DFT results

[HSE06 hybrid DFT] bismuth zinc titanate (space group P4mm): calculated band gap = 2.57 eV
[r2SCAN meta-GGA] Ba2Pd4SnSb3 (space group P-4m2): electron occupation of the 5p subshell per tin atom = 2.8, band center ε_5p − EF of occupied Sn states = -2.77 eV, electron occupation of the 5s subshell per antimony atom = 1.7, band center ε_5s − EF of occupied Sb states = -9.57 eV, electron occupation of the 5p subshell per antimony atom = 3.8, band center ε_5p − EF of occupied Sb states = -3.00 eV
[r2SCAN+U] FeTaO4 (space group Cmm2): shortest Ta–O distance = 1.91 Å, shortest Fe–O distance = 1.97 Å
[r2SCAN+rVV10] C16H14CaN2O4 (space group C2/c): elastic stiffness C46 = 3.7 GPa
[r2SCAN meta-GGA] BaAu2GaSi (space group P4/nmm): real relative permittivity (n² − k²) at 633 nm = -5.3, ε″(633 nm) = 19
[r2SCAN+U+rVV10] Li2MoBr6 (space group R-3): shortest Mo–Br distance = 2.56 Å, shortest Li–Br distance = 2.69 Å
[r2SCAN+U] Na2Fe(PO4)F (space group Pbcn): shortest P–O distance = 1.52 Å, shortest Fe–O distance = 2.02 Å, shortest Fe–F distance = 2.11 Å, shortest Na–O distance = 2.29 Å
[r2SCAN meta-GGA] La3Zn4Ge2 (space group C2/m): electronic density of states at the Fermi level N(EF) = 0.41 per eV per atom
[r2SCAN+U] Sr2TaVO6 (space group I4/m): me* in the ab plane = 0.49 m_e
[r2SCAN meta-GGA] ZrTi2AgN (space group P4/mmm): imaginary part of the interband dielectric function at 3 eV = 11, imaginary part of the interband dielectric function at 5 eV = 6.0
[r2SCAN+rVV10] Ruddlesden–Popper Cs3Cd2Cl7: electron occupation of the 5p subshell per cesium atom = 6.0, normalized first moment of the occupied Cs 5p projected density of states about the VBM = -5.97 eV, electron occupation of the 4d subshell per cadmium atom = 10, normalized first moment of the occupied Cd 4d projected density of states about the VBM = -6.60 eV, electron occupation of the 3p subshell per chlorine atom = 5.7, normalized first moment of the occupied Cl 3p projected density of states about the VBM = -1.11 eV
[r2SCAN+rVV10] ordered InBr0.25Cl0.75 (space group Pmn21): calculated min. direct gap = 2.32 eV